First-principles data

Ge2N2O (Cmc21), (010) surface, 11.7 Å film
functional: GGA-PBE
E$_{vac}$ − E$_{CBM}$: 4.98 eV

GaAl$_{5}$N$_{6}$ (P31m), (10$\bar{1}$0) facet, 4.7 Å slab
functional: GGA-PBE
E$_{vac}$ − E$_{CBM}$: 3.50 eV

low cristobalite (silica), (100) facet, 5.0 Å slab
functional: PBE+D3(BJ)
E$_{vac}$ − E$_{CBM}$: 2.77 eV
experiment: SiO2 (amorphous): electron affinity = 0.9 eV (298 K)

indium monotelluride (I4/mcm), (101) facet, 8.1 Å slab
functional: WC
E$_{vac}$ − E$_{CBM}$: 3.99 eV

InGaAlSb$_{3}$ (P3m1), (11$\bar{2}$0) facet, 4.4 Å slab
functional: SCAN
E$_{vac}$ − E$_{CBM}$: 3.81 eV

2H-PbI2 (P-3m1), sheet, 1 layer
functional: PBE+D3(BJ)
E$_{vac}$ − E$_{CBM}$: 3.74 eV

tiemannite (mercury selenide), (110) facet, 6.7 Å slab
functional: GGA-PBE
E$_{vac}$ − E$_{CBM}$: 4.69 eV

lead selenide (Cmcm), ultrathin sheet, 1L
functional: GGA-PBE
E$_{vac}$ − E$_{CBM}$: 3.08 eV
experiment: PbSe (Fm-3m): electron affinity = 4.2 eV

rutile germanium dioxide, (110) facet, 6.3 Å slab
functional: GGA-PBE
E$_{vac}$ − E$_{CBM}$: 5.97 eV

In$_{2}$AlN$_{3}$, (100)-oriented film, film thickness ~10 Å, plane indexed on the ordered lattice, Ga replacing the outermost In atoms
functional: WC
E$_{vac}$ − E$_{CBM}$: 4.48 eV

3R-tungsten disulfide (R3m), ultrathin sheet, 2-layer
functional: revTPSS
remark: doubtful
E$_{vac}$ − E$_{CBM}$: 3.96 eV

RbKH$_{2}$ (R$\bar{3}$m), (11$\bar{2}$0) facet, 8.3 Å slab
functional: r²SCAN
E$_{vac}$ − E$_{CBM}$: 0.54 eV